Computed values

Crystal & Case & Theory & Mean d(Pb–O_alcohol) [angstrom] & Pb–O(ligand carboxyl) bond distance (mean) [angstrom] & Mean Pb–OH bond length (ligand alcohol OH) [angstrom] & Mean Pb–O(water) bond distance [angstrom] & nHB donated to outer-shell waters & Number of hydrogen bonds accepted from outer-sphere water molecules \\
\hline
Pb(C₄H₃O₆)(H₂O)₂⁻ (aq) & square pyramidal, singlet, ligand bound by 1 alcohol O, 1 alcohol OH and 1 carboxyl O, protonated at coordinated alcohol O; ligand, in any protonation state: L-tartrate & B3LYP-D4/C-PCM with 12 explicit outer waters & 2.285 & 2.556 & 2.879 & 2.599 & 4 & 10 \\